Computed values

Crystal, Symmetry, System, Theory, Remark, Result
Li2SrSiO4, P3121, -, r2SCAN, -, "k²_max (thickness-shear mode) 0.9 %; max. e31,f (clamped film) 0.26 C m⁻²; maximum harvesting FOM (e31,f)²/(ε_0ε_r) 0.95 GPa"
O6 Se1 Sr3, "P21/c, no. 14", at T = 300 K, r2SCAN, -, median mean free path of heat-carrying phonons 7.9 nm; κ-weighted median phonon speed 2.7 km/s; median phonon lifetime (heat-carrying modes) 2.6 ps
Al3 Ga1 N4, "Pmn21, no. 31", N 1s core level, HSE06, -, binding energy relative to the valence band maximum 393.96 eV
L12 FeNi3, "Pm-3m, no. 221", -, PBEsol, -, Drude plasma energy ħω_p in the majority-spin channel 5.4 eV; density of states at the Fermi energy in the majority spin channel 0.16 per eV per atom; majority-spin electron–phonon coupling constant λ 0.064; majority-spin transport electron-phonon coupling constant 0.062; Drude plasma energy ħω_p in the minority-spin channel 2.5 eV; density of states at the Fermi energy in the minority spin channel 0.66 per eV per atom
Ca3 Mo1 O6, "R-3, no. 148", -, r2SCAN, -, first moment of the normalized calcium partial phonon density of states 235 cm⁻¹; first moment of the normalized molybdenum partial phonon density of states 258 cm⁻¹; first moment of the normalized oxygen partial phonon density of states 415 cm⁻¹
Ca2Al2SiO7, P21, -, r2SCAN, -, "k²_max (thickness-shear mode) 2.2 %; max. e31,f (clamped film) 0.52 C m⁻²; maximum harvesting FOM (e31,f)²/(ε_0ε_r) 2.9 GPa"
Ag2 S1, "P212121, no. 19", electrons, HSE06 + spin-orbit coupling, -, S at carrier concentration 1e+18 cm⁻³ and T = 600 K -107 μV/K; S at carrier concentration 1e+19 cm⁻³ and T = 600 K -133 μV/K; S at carrier concentration 1e+20 cm⁻³ and T = 600 K -52 μV/K
chalcopyrite CuGaTe2, -, "Ga 2p core level, reference: gallium, in space group 64", r2SCAN, -, binding energy relative to the valence band maximum 1117.38 eV; chemical shift of the core level 0.98 eV; core-level shift in the initial-state approximation 0.47 eV; final-state contribution to the core-level shift 0.51 eV
Al2 Mg1 Te4, "I-4, no. 82", -, r2SCAN+rVV10 and r2SCAN, signs depend on the cell's orientation, piezoelectric modulus d14 4.1 pC/N; piezoelectric modulus d15 -0.4 pC/N; piezoelectric modulus d31 -0.9 pC/N; piezoelectric modulus d36 6.3 pC/N
B2 Ca1 O6 Sr2, "C2/m, no. 12", -, r2SCAN, -, vibrational Helmholtz energy A_vib at 50 K 85 meV per atom; vibrational Helmholtz energy A_vib at 100 K 83 meV per atom; vibrational Helmholtz energy A_vib at 200 K 74 meV per atom; vibrational Helmholtz energy A_vib at 298 K 57 meV per atom; vibrational Helmholtz energy A_vib at 600 K -26 meV per atom; vibrational Helmholtz energy A_vib at 1000 K -189 meV per atom
LiBa2ReN4, P21/m, holes, HSE06 + spin-orbit coupling, -, S at carrier concentration 1e+18 cm⁻³ and T = 900 K 802 μV/K; S at carrier concentration 1e+19 cm⁻³ and T = 900 K 603 μV/K; S at carrier concentration 1e+20 cm⁻³ and T = 900 K 405 μV/K; S at carrier concentration 1e+21 cm⁻³ and T = 900 K 206 μV/K
Ba2 In1 S5 Sc1, "Cmc21, no. 36", at T = 300 K, r2SCAN+rVV10, -, "median phonon group velocity (heat-carrying modes, minimum-κ direction) 1.7 km/s; median lifetime of phonons carrying heat along the worst-conducting direction 18 ps"